Within a mean-field microkinetic model on rev-vdW-DF2 (worse than guessing on published processes), thermal ALD of TiN on N/Ti-terminated TiN(100) from Ti(N(CH3)2)3Cp, then NH3, then H2 (doses: 10 Pa for 2 s then 100 Pa for 10 s then 100 Pa for 10 s, with 5 s purges) (remark: this model missed its lab check; the model lacks some of a nitride's states, so a lack of growth may be false; growth from the precursor alone may be false; the model has no sink for the precursor's carbon, so any that stays limits growth; no growth of TiN; that may be false, as this functional puts deposition too far uphill) is found to have a net GPC (N, 100 °C) of 0.00 atoms/nm², a net GPC (Ti, 100 °C) of 0.00 atoms/nm², a net GPC (N, 200 °C) of 0.00 atoms/nm², a net GPC (Ti, 200 °C) of 0.00 atoms/nm², a net GPC (N, 300 °C) of 0.074 atoms/nm² and a net GPC (Ti, 300 °C) of 0.074 atoms/nm².